First-principles data

Crystal; System; Theory; Remark; Result
a Si dangling bond (backed by three Si) near the interface of Si2N2O on Si(001); 1.0 Å into the Si from interface 2, total charge +1, reaction: Si-H + H on an anion → bare Si + H2; HISS; "one path at one site in one model; the H2 is bound to the site; the same calculation in HSE06 missed its lab check"; "E_rel of the initial state (ref. neutral DB alone, H2(g) and one hole at the Si VB edge) -0.71 eV; energy of the transition state with respect to a lone neutral dangling bond, a free H2 molecule and a hole at the Si VBM 0.23 eV; relative energy of the final state (zero = isolated neutral dangling bond + H2 gas + hole at EV of Si) -0.01 eV"
a Si dangling bond (backed by two O and one Si) near the interface of SiO2 on Si(001) (model 2); 0.9 Å into the amorphous SiO2 from interface 1, total charge +1, reaction: Si-H + H on an anion → bare Si + H2; HISS; "one path at one site in one model; the bonds that change differ from those named; the reactants have a lower arrangement; the same calculation in HSE06 missed its lab check"; E_rel of the initial state (ref. neutral DB alone, H2(g) and one hole at the Si VB edge) -0.75 eV
Si(001)/Si4O5N2 interface; Si dangling bond (backed by three Si, a centre of the Pb family) near the interface, 0.9 Å into the Si from interface 1, total charge +1, reaction: among the atoms of Si-H + H in a bond of the channel, a step that breaks Si-H and Si-H and forms Si-Si and H-H; HISS; "one path at one site in one model; the H2 is bound to the site; the same calculation in HSE06 missed its lab check"; E_rel of the initial state (ref. neutral DB alone, H2(g) and one hole at the Si VB edge) -0.85 eV